Calculated properties

PBEsol run on V5Ru6Zn(010) surface [No. 65], 12.6 Å thick finished: near-Fermi-level density of states (DOS, window half-width ≈ 0.2 eV) = 0.905 states/eV per atom
r²SCAN run on Zr2Al3, (110)-oriented film, ≈9-Å-thick layer, film plane {210} in the underlying cubic frame finished: near-Fermi-level density of states (DOS, window half-width ≈ 0.2 eV) = 0.688 states/eV per atom
rev-vdW-DF2 run on TiNbWAl [P4mm] finished: near-Fermi-level density of states (DOS, window half-width ≈ 0.2 eV) = 0.558 states/eV per atom, Fermi velocity averaged over the Fermi surface = 2.692 10⁵ m/s
HSE06 run on Ta4Rh(110) surface [No. 87], 15.1 Å thick finished: near-Fermi-level density of states (DOS, window half-width ≈ 0.2 eV) = 0.746 states/eV per atom
r²SCAN run on Hf6Zr2N [Fm-3m], (111) surface, 10.3 Å film finished: near-Fermi-level density of states (DOS, window half-width ≈ 0.2 eV) = 1.225 states/eV per atom
WC run on Pt2B, (10-11)-oriented film, ≈10 Å thick, Pt → Pd substitution at the outermost Pt sites finished: near-Fermi-level density of states (DOS, window half-width ≈ 0.2 eV) = 0.337 states/eV per atom
r²SCAN run on Ta2MoMn [No. 123] finished: near-Fermi-level density of states (DOS, window half-width ≈ 0.2 eV) = 0.654 states/eV per atom, Fermi velocity averaged over the Fermi surface = 4.617 10⁵ m/s
r²SCAN run on FeCo4Ni4(001) surface [No. 139], 3.5 Å thick (remark: doubtful) finished: near-Fermi-level density of states (DOS, window half-width ≈ 0.2 eV) = 0.754 states/eV per atom, spin polarisation near the Fermi level = -81.39 %
HSE06 run on MgSc2Se [No. 166] finished: near-Fermi-level density of states (DOS, window half-width ≈ 0.2 eV) = 0.595 states/eV per atom, Fermi velocity averaged over the Fermi surface = 4.252 10⁵ m/s
r²SCAN run on Pd5Ni4(001) surface [No. 71], 10.8 Å thick finished: near-Fermi-level density of states (DOS, window half-width ≈ 0.2 eV) = 0.869 states/eV per atom, spin polarisation near the Fermi level = -66.04 %, maximum local spin moment = 1.160 μ_B
LDA run on MnV2S6 [C2/m], sheet, 1 layer finished: near-Fermi-level density of states (DOS, window half-width ≈ 0.2 eV) = 0.697 states/eV per atom, maximum local spin moment = 0.000 μ_B
vdW-DF-cx run on LaPt(110) surface [No. 225], 16.8 Å thick finished: near-Fermi-level density of states (DOS, window half-width ≈ 0.2 eV) = 0.608 states/eV per atom
optB86b-vdW run on SrRh2SiGe [P4/nmm], (110) surface, 8.5 Å film finished: near-Fermi-level density of states (DOS, window half-width ≈ 0.2 eV) = 0.511 states/eV per atom
PBEsol run on NbSn2 [I4/mcm], (101) surface, 10.8 Å film finished: near-Fermi-level density of states (DOS, window half-width ≈ 0.2 eV) = 0.675 states/eV per atom
r²SCAN run on Pt2AuZn7 [P3m1], (11-20) surface, 8.5 Å film finished: near-Fermi-level density of states (DOS, window half-width ≈ 0.2 eV) = 0.327 states/eV per atom
HISS run on NbW2Mo3(010) surface [No. 65], 19.0 Å thick finished: near-Fermi-level density of states (DOS, window half-width ≈ 0.2 eV) = 0.614 states/eV per atom
HSE06 run on TiIr2Ga(100) surface [No. 139], 8.1 Å thick (remark: doubtful) finished: near-Fermi-level density of states (DOS, window half-width ≈ 0.2 eV) = 0.472 states/eV per atom
LDA run on CuInSn(110) surface [No. 216], 13.4 Å thick finished: near-Fermi-level density of states (DOS, window half-width ≈ 0.2 eV) = 0.348 states/eV per atom
PBEsol run on NbRh(010) surface [No. 11], 6.8 Å thick finished: near-Fermi-level density of states (DOS, window half-width ≈ 0.2 eV) = 1.310 states/eV per atom
r²SCAN run on MgLa4Cu [No. 123] finished: near-Fermi-level density of states (DOS, window half-width ≈ 0.2 eV) = 1.343 states/eV per atom
optPBE-vdW run on LaCu2SnSb, (110)-oriented film, thickness ≈ 9 Å, indexed as {100} in the underlying tetragonal cell, Ag substituted for the outermost Cu (remark: doubtful) finished: near-Fermi-level density of states (DOS, window half-width ≈ 0.2 eV) = 0.434 states/eV per atom
HSE06 run on MnFe2Ga [Immm], (100) surface, 8.8 Å film finished: near-Fermi-level density of states (DOS, window half-width ≈ 0.2 eV) = 0.290 states/eV per atom, spin polarisation near the Fermi level = -16.39 %, maximum local spin moment = 4.279 μ_B
vdW-DF run on Nb3V3Pt2 [R32], (10-10) surface, 8.1 Å film finished: near-Fermi-level density of states (DOS, window half-width ≈ 0.2 eV) = 1.356 states/eV per atom
rev-vdW-DF2 run on Sc2Co2Zn(100) surface [No. 71], 11.8 Å thick finished: near-Fermi-level density of states (DOS, window half-width ≈ 0.2 eV) = 0.750 states/eV per atom
PBEsol run on Nb3Mo2Ru, (010)-oriented film, ≈14-Å-thick layer, film plane {110} in the underlying cubic frame (remark: doubtful) finished: near-Fermi-level density of states (DOS, window half-width ≈ 0.2 eV) = 0.722 states/eV per atom
PBEsol run on EuCoO3 [Pnma], (001) surface, 10.5 Å film finished: near-Fermi-level density of states (DOS, window half-width ≈ 0.2 eV) = 1.529 states/eV per atom, spin polarisation near the Fermi level = 48.71 %, maximum local spin moment = 6.183 μ_B
PBEsol+U+SOC run on SmNi2Sb2 [No. 129] (remark: not the ground state) finished: near-Fermi-level density of states (DOS, window half-width ≈ 0.2 eV) = 0.741 states/eV per atom, maximum local spin moment = 5.636 μ_B, maximum absolute local orbital moment = 1.804 μ_B
PBEsol run on ScCuGe [P-62m], (10-10) surface, 16.7 Å film finished: near-Fermi-level density of states (DOS, window half-width ≈ 0.2 eV) = 0.295 states/eV per atom
r²SCAN run on MgIn4Ga4(001) surface [No. 139], 9.4 Å thick (remark: doubtful) finished: near-Fermi-level density of states (DOS, window half-width ≈ 0.2 eV) = 0.323 states/eV per atom
HSE06 run on BaCu2P2 [No. 129] finished: near-Fermi-level density of states (DOS, window half-width ≈ 0.2 eV) = 0.321 states/eV per atom
HSE06 run on Mg4AgGa5(110) surface [No. 123], 8.4 Å thick finished: near-Fermi-level density of states (DOS, window half-width ≈ 0.2 eV) = 0.336 states/eV per atom
HSE06 run on MgPdAu6(110) surface [No. 69], 4.7 Å thick finished: near-Fermi-level density of states (DOS, window half-width ≈ 0.2 eV) = 0.220 states/eV per atom